Pd4CuIn3 [P4/mmm] by r2SCAN -> theoretical band gap 0.00 eV